DFT results

crystal; space group; system; theory; remark; specific surface energy [J/m2]
CuAlSi2As4; I-4; (102) surface; r2SCAN; may be polar; 0.83
Zn2InAsSe2; Imm2; (010) surface; r2SCAN+rVV10; -; 0.51
tetragonal Si39C41; P-4; (120) surface plane; r2SCAN; may be polar; 3.69
orthorhombic La2N3; Cmcm; (100) surface plane; r2SCAN; -; 0.53
Ti2Ni4Pd5Zn; P4/mmm; (001) surface; r2SCAN; -; 1.88
calcite-type YbBO3; -; (10-14) surface plane; r2SCAN; -; 0.90
tetragonal Ir3PtP2; I41md; (110) surface plane; PBEsol; -; 1.88
hexagonal ScNbN2; P63/mmc; (10-10) surface plane; PBEsol; -; 2.50
NdPtSb; F-43m; (100) surface; r2SCAN; -; 1.04
W4BeB4; Cmcm; (151) surface; r2SCAN; -; 2.33
tetragonal CdAl2SnAs4; I-4; (100) surface plane; r2SCAN; -; 0.78
cubic Ti5Os8Sn3; Pm-3m; (100) surface plane; r2SCAN+rVV10; may be polar; 3.09
hexagonal ScBC; P63/mmc; (10-12) surface plane; r2SCAN; -; 1.94
orthorhombic Ti2CuAuSi2; Pmc21; (010) surface plane; r2SCAN; -; 1.85
orthorhombic W3Ir2Pt3; Amm2; (100) surface plane; r2SCAN; -; 2.39
Ba4Nb2O9; P321; (01-11) surface; r2SCAN; -; 0.84